Simulation summary

formula	case	theory	remark	total energy of the corresponding bulk phase relative to the bulk m-phase (P21/c) [meV per cation]
a free-standing (110) film of 6 cation layers cut from tetragonal (P42/nmc) HfO2	indexed on a 3.6 × 3.6 × 5.2 Å cell, with 2 HF taken up on each face per 26 Å² cell	HSE06 on r2SCAN+rVV10 geometries	not checked against measurements	154.7
a free-standing (112) film of 8 cation layers cut from tetragonal (P42/nmc) ZrO2	indexed on a 3.6 × 3.6 × 5.2 Å cell, 1×2 cell, bare	r2SCAN on r2SCAN+rVV10 geometries	not checked against measurements	79.8